Simulation summary

When Sr2AuScO4 (space group I4/mcm) is calculated with r2SCAN meta-GGA, the net magnetization is 0.00 μB per atom.
We ran r2SCAN+rVV10 on Cd3ZnS4 (space group I-42m) and found that its net magnetization is 0.00 μB per atom.
We ran r2SCAN meta-GGA on CsIr5S8 (space group C2/m) and found that its net magnetization is 0.00 μB per atom.
When Mg2NTe (space group P63/mmc) is calculated with r2SCAN meta-GGA, the net magnetization is 0.00 μB per atom.